{"formula": "hydroxylated w-ZnO(0001) with a bridging OH coverage of 5.6 nm⁻²", "case": "surface O atom (bonded to H and Zn, and to Si of the adsorbate; donating an H bond to O; 0.6 Å above the adsorbate-free surface's top heavy atom) beside intact adsorbed SiF4, θ = 0.92 nm⁻²", "xc": "r2SCAN+rVV10", "remark": "the slab has an unscreened polarization field; a bond of the surface opens", "bond length O-H [Å]": 0.99, "bond length O-Zn [Å]": 2.05, "bond length O-Si (to the adsorbate) [Å]": 1.70, "hydrogen-bond length from H to its acceptor (donated to O) [Å]": 1.72}
{"formula": "OH–Si(111) with 100% coverage of the atop sites", "case": "surface O atom (bonded to H and Si, and to Mo of the adsorbate; 0.1 Å below the adsorbate-free surface's top heavy atom; one of 2 alike) beside reacted MoO2Cl2 (split into Cl2MoO (on O) and O (on Si)), θ = 0.87 nm⁻²", "xc": "r2SCAN+rVV10", "remark": "an idealized termination; other products may be lower", "bond length O-H [Å]": 0.97, "bond length O-Si [Å]": 1.70, "bond length O-Mo (to the adsorbate) [Å]": 2.39}